## gaseous GaF3(SMe2), name: (dimethyl sulfide)trifluorogallium
binary-encounter-Bethe (BEB) theory on Hartree-Fock orbitals with an ωB97M-V threshold results
remark: not checked against measurements
total EI cross section (12 eV): 0.0968 Å²
total EI cross section (15 eV): 0.486 Å²
total EI cross section (20 eV): 2.52 Å²
total EI cross section (30 eV): 6.75 Å²
total EI cross section (50 eV): 11.1 Å²
total EI cross section (70 eV): 12.7 Å²

## gaseous IrO3, name: iridium trioxide
binary-encounter-Bethe (BEB) theory on Hartree-Fock orbitals with an ωB97M-V threshold results
remark: not checked against measurements; its ionization threshold is unsure; Hartree-Fock's electronic state may differ from DFT's
total EI cross section (12 eV): 0.0427 Å²
total EI cross section (15 eV): 0.398 Å²
total EI cross section (20 eV): 1.63 Å²
total EI cross section (30 eV): 4.11 Å²
total EI cross section (50 eV): 6.57 Å²
total EI cross section (70 eV): 7.48 Å²

## gaseous C2H5Br, name: bromoethane
binary-encounter-Bethe (BEB) theory on Hartree-Fock orbitals with an ωB97M-V threshold results
remark: not checked against measurements
total EI cross section (12 eV): 0.606 Å²
total EI cross section (15 eV): 1.74 Å²
total EI cross section (20 eV): 3.99 Å²
total EI cross section (30 eV): 7.04 Å²
total EI cross section (50 eV): 9.40 Å²
total EI cross section (70 eV): 9.75 Å²

## gaseous COBr2, name: carbonyl bromide
binary-encounter-Bethe (BEB) theory on Hartree-Fock orbitals with an ωB97M-V threshold results
remark: not checked against measurements
total EI cross section (12 eV): 0.128 Å²
total EI cross section (15 eV): 1.41 Å²
total EI cross section (20 eV): 3.62 Å²
total EI cross section (30 eV): 6.77 Å²
total EI cross section (50 eV): 9.35 Å²
total EI cross section (70 eV): 9.87 Å²

## gaseous YCl2(SH), name: dichloro(sulfanyl)yttrium
binary-encounter-Bethe (BEB) theory on Hartree-Fock orbitals with an ωB97M-V threshold results
remark: not checked against measurements; Hartree-Fock's electronic state may differ from DFT's
total EI cross section (12 eV): 0.464 Å²
total EI cross section (15 eV): 2.47 Å²
total EI cross section (20 eV): 6.19 Å²
total EI cross section (30 eV): 10.5 Å²
total EI cross section (50 eV): 13.6 Å²
total EI cross section (70 eV): 14.0 Å²

## gaseous TaF5(PMe3), name: pentafluoro(trimethylphosphine)tantalum
binary-encounter-Bethe (BEB) theory on Hartree-Fock orbitals with an ωB97M-V threshold results
remark: not checked against measurements; Hartree-Fock's electronic state may differ from DFT's
total EI cross section (12 eV): 0.214 Å²
total EI cross section (15 eV): 0.717 Å²
total EI cross section (20 eV): 3.26 Å²
total EI cross section (30 eV): 9.30 Å²
total EI cross section (50 eV): 15.4 Å²
total EI cross section (70 eV): 17.6 Å²

## gaseous HfCl4(CO), name: carbonyltetrachlorohafnium
binary-encounter-Bethe (BEB) theory on Hartree-Fock orbitals with an ωB97M-V threshold results
remark: not checked against measurements; Hartree-Fock's electronic state may differ from DFT's
total EI cross section (12 eV): 0.0843 Å²
total EI cross section (15 eV): 1.53 Å²
total EI cross section (20 eV): 5.78 Å²
total EI cross section (30 eV): 11.6 Å²
total EI cross section (50 eV): 16.5 Å²
total EI cross section (70 eV): 17.6 Å²

## gaseous YCl2Br, name: bromodichloroyttrium
binary-encounter-Bethe (BEB) theory on Hartree-Fock orbitals with an ωB97M-V threshold results
remark: not checked against measurements; Hartree-Fock's electronic state may differ from DFT's
total EI cross section (12 eV): 0.207 Å²
total EI cross section (15 eV): 2.30 Å²
total EI cross section (20 eV): 6.05 Å²
total EI cross section (30 eV): 10.3 Å²
total EI cross section (50 eV): 13.5 Å²
total EI cross section (70 eV): 13.9 Å²

## gaseous ZrOCl2, name: dichlorooxozirconium
binary-encounter-Bethe (BEB) theory on Hartree-Fock orbitals with an ωB97M-V threshold results
remark: not checked against measurements; Hartree-Fock's electronic state may differ from DFT's
total EI cross section (12 eV): 0.107 Å²
total EI cross section (15 eV): 1.28 Å²
total EI cross section (20 eV): 4.12 Å²
total EI cross section (30 eV): 7.66 Å²
total EI cross section (50 eV): 10.6 Å²
total EI cross section (70 eV): 11.3 Å²

## gaseous In(CF3)3, name: tris(trifluoromethyl)indium
binary-encounter-Bethe (BEB) theory on Hartree-Fock orbitals with an ωB97M-V threshold results
remark: not checked against measurements
total EI cross section (12 eV): 0.109 Å²
total EI cross section (15 eV): 0.513 Å²
total EI cross section (20 eV): 1.51 Å²
total EI cross section (30 eV): 5.62 Å²
total EI cross section (50 eV): 11.3 Å²
total EI cross section (70 eV): 13.9 Å²

## gaseous GeCl2(NH2)2, name: diaminodichlorogermane
binary-encounter-Bethe (BEB) theory on Hartree-Fock orbitals with an ωB97M-V threshold results
remark: not checked against measurements
total EI cross section (12 eV): 0.320 Å²
total EI cross section (15 eV): 1.73 Å²
total EI cross section (20 eV): 4.86 Å²
total EI cross section (30 eV): 9.38 Å²
total EI cross section (50 eV): 13.1 Å²
total EI cross section (70 eV): 13.9 Å²

## gaseous ZnMe(hfac), name: (hexafluoroacetylacetonato)(methyl)zinc
binary-encounter-Bethe (BEB) theory on Hartree-Fock orbitals with an ωB97M-V threshold results
remark: not checked against measurements
total EI cross section (12 eV): 0.347 Å²
total EI cross section (15 eV): 1.15 Å²
total EI cross section (20 eV): 3.45 Å²
total EI cross section (30 eV): 9.20 Å²
total EI cross section (50 eV): 15.9 Å²
total EI cross section (70 eV): 18.7 Å²

## gaseous AlMeBr2, name: dibromo(methyl)aluminium
binary-encounter-Bethe (BEB) theory on Hartree-Fock orbitals with an ωB97M-V threshold results
remark: not checked against measurements
total EI cross section (12 eV): 0.345 Å²
total EI cross section (15 eV): 2.30 Å²
total EI cross section (20 eV): 5.89 Å²
total EI cross section (30 eV): 10.2 Å²
total EI cross section (50 eV): 13.1 Å²
total EI cross section (70 eV): 13.4 Å²

## gaseous ScBr3, name: scandium tribromide
binary-encounter-Bethe (BEB) theory on Hartree-Fock orbitals with an ωB97M-V threshold results
remark: not checked against measurements; Hartree-Fock's electronic state may differ from DFT's
total EI cross section (12 eV): 0.220 Å²
total EI cross section (15 eV): 2.88 Å²
total EI cross section (20 eV): 6.94 Å²
total EI cross section (30 eV): 11.4 Å²
total EI cross section (50 eV): 14.4 Å²
total EI cross section (70 eV): 14.6 Å²

## gaseous InCl3(NCMe), name: (acetonitrile)trichloroindium
binary-encounter-Bethe (BEB) theory on Hartree-Fock orbitals with an ωB97M-V threshold results
remark: not checked against measurements
total EI cross section (12 eV): 0.449 Å²
total EI cross section (15 eV): 2.79 Å²
total EI cross section (20 eV): 7.04 Å²
total EI cross section (30 eV): 12.8 Å²
total EI cross section (50 eV): 17.8 Å²
total EI cross section (70 eV): 18.9 Å²

## gaseous WO2H2, name: dihydridodioxotungsten
binary-encounter-Bethe (BEB) theory on Hartree-Fock orbitals with an ωB97M-V threshold results
remark: not checked against measurements; Hartree-Fock's electronic state may differ from DFT's
total EI cross section (12 eV): 0.0112 Å²
total EI cross section (15 eV): 0.326 Å²
total EI cross section (20 eV): 1.89 Å²
total EI cross section (30 eV): 4.31 Å²
total EI cross section (50 eV): 6.41 Å²
total EI cross section (70 eV): 7.08 Å²